Computed values

C1 Si1 (No. 216), under [111] uniaxial compressive stress by DFT (r2SCAN) → smallest eigenvalue ρv² of the acoustic tensor under 22% compressive strain 3.6 GPa
substitutional C on the Si site near the SiO₂/4H-SiC(112̄0) interface, a-SiO₂ side, 0.6 Å from interface 2, local coordination 1 C + 3 O by hybrid DFT (HSE06) (remark: one site in one model; a metastable level; this method missed its lab check) → position of the +2/+1 charge transition level relative to the valence-band maximum of 4H-SiC 0.56 eV, +2/+1 ionization level below the CBM of 4H-SiC 2.57 eV, (+2/+1) charge transition level above the a-SiO₂ VBM 2.68 eV, separation between the amorphous SiO₂ conduction-band edge and the +2/+1 trap level, EC − Et 4.79 eV, position of the +1/0 charge transition level relative to the valence-band maximum of 4H-SiC 0.24 eV, +1/0 ionization level below the CBM of 4H-SiC 2.90 eV
a-InZnO (In:Zn = 5:1), O atom (bonded to 4 In; 2.98 Å from the defect) at interstitial H (charge -1; as a hydroxyl; nearest metals In at 2.6 Å, In at 2.6 Å, In at 2.7 Å, Zn at 2.9 Å and In at 2.9 Å) by DFT (r2SCAN) (remark: such values missed their lab check; a learned potential made the glass; it may ionize in a larger cell; metals trap two of the electrons, and in HSE06 such forms are almost never as stable as charge +1; includes a lasting rearrangement of the glass) → ¹⁷O quadrupole coupling C_Q (eQV_zz/h) -1.88 MHz, EFG asymmetry parameter η 0.77
diamond cubic Si (No. 227), substitutional Au dopant adjacent to Cr in an interstitial position, charge -1, spin 2, about Cs symmetry, nucleus: Cr with 9 Si at 2.48 to 2.80 Å and 1 Au at 2.59 Å, part of the defect and with the most spin by r2SCAN on HSE06 geometries (remark: transition-metal guests' couplings missed their lab check; sensitive to the k-mesh; rough, as it's sensitive to the k-mesh; the orbital term is left out, and may be large; in a test radical the isotropic part was over 25% off the all-electron value) → isotropic component of the chromium-53 hyperfine tensor -3.58 MHz, b(⁵³Cr) (hyperfine convention A∥ = a_iso + 2b) -0.94 MHz
SiO2 on Si(001), Si dangling bond (backed by three Si, a centre of the Pb family) near the interface, 0.9 Å into the Si from interface 1, total charge -1, reaction: Si-H + H in a bond of the channel → bare Si + H2 by HISS + transition-state theory with a kT/h prefactor (remark: one path at one site in one model; the bonds that change differ from those named; the same calculation in HSE06 missed its lab check) → log10 kr (s⁻¹, ZPE-corrected, T = 125 °C) 5.4, log10 kr (s⁻¹, ZPE-corrected, T = 400 °C) 8.7
reaction HfH(NH2)CpCl* → HfH(NH2)Cl* + (Cp)* on Hf/N-terminated HfN(100) by harmonic transition-state theory on r2SCAN+rVV10//rev-vdW-DF2 (remark: the same calculation in rev-vdW-DF2 missed its lab check on barriers) → log10 of the forward rate constant in s⁻¹ at 200 °C -6.9, log10 of the forward rate constant in s⁻¹ at 300 °C -3.4, log10 of the forward rate constant in s⁻¹ at 400 °C -0.9, log10 of the backward rate constant in site⁻¹ s⁻¹ at 300 °C and unit coverages 1.7
Al1 P1 (No. 216), mode I cleavage on (110), aluminum and phosphorus in the top layer of each fracture surface, split between planes spaced 1.94 Å apart by DFT (r2SCAN) (remark: on a k-mesh that may miss the band edges) → calculated Eg with the two halves rigidly pulled apart by 0.15 Å 1.91 eV, calculated Eg with the two halves rigidly pulled apart by 0.3 Å 1.88 eV, calculated Eg with the two halves rigidly pulled apart by 0.45 Å 1.86 eV, calculated Eg with the two halves rigidly pulled apart by 0.6 Å 1.83 eV, calculated Eg with the two halves rigidly pulled apart by 0.64 Å 1.82 eV, calculated Eg with the two halves rigidly pulled apart by 0.8 Å 1.78 eV
C1 Mo2 (No. 60), ζ-Fe₂N-type structure (a < c < b), uniaxial tension along [100], other stresses relaxed by DFT (r2SCAN) → length of the most stretched Mo–C bond at 17.5% tensile strain 2.177 Å
inward diffusion of B at the Mo/Si-terminated tetragonal MoSi2(110) surface, 1.9 B atoms/nm², from its most stable site on the surface to that up to 2.15 Å deep by r2SCAN+rVV10 on rescaled rev-vdW-DF2 geometries (remark: not checked against measurements; the highest saddle may be that of a move along the surface; the saddle leads to a state with a displaced host atom) → overall classical barrier height (ZPE excluded) 0.27 eV
otherwise hydrogen-terminated Ge(110) surface, those unreacted Ge-H bonds that were held in place (9 per cell) around the step SiH3CH3(g) → SiH2CH3* + H* (at two bonded surface atoms (bare Ge and bare Ge)), cell covering 1.4 square nanometres by finite-field PBEsol (remark: not checked against measurements; the product may have lower forms; each bond is taken as a local mode) → sum of the infrared intensities of their stretching vibrations after the step, for light polarized along the surface normal 115 km/mol
beta-Si3N4 (P63/m), B on Si's site next to Si on N's site, charge +1, spin 1/2, on the N site with 3 Si at a mean 1.73 Å, about C1 symmetry, nucleus: N with 1 B at 1.55 Å and 2 Si at 1.74 to 1.75 Å, 2.54 Å from the atom with the most spin by hybrid DFT (HSE06) → nitrogen-14 hyperfine interaction tensor eigenvalue closest to zero 15.5 MHz, ¹⁴N principal hyperfine coupling constant (middle by magnitude) 15.8 MHz, largest-magnitude principal component of the nitrogen-14 hyperfine interaction 34.6 MHz, core contribution to A_iso(¹⁴N) -5.94 MHz
HfS2 (P-3m1) with Br on 1.04% of the S sites (3.1×10²⁰ cm⁻³), bulk layered crystal, periodic array of neutral dopants, at the undoped r2SCAN+rVV10 lattice, no spin-orbit coupling by TASK on r2SCAN+rVV10 geometries (remark: the same calculation in HSE06 missed its lab check) → calculated band gap change of the undoped host at the same electron concentration in a jellium background 0.001 eV, m*_opt (undoped host + jellium, same electron concentration) 0.679 mₑ, bare plasma frequency ωp of the dopant-free host with equally many electrons in jellium 0.794 eV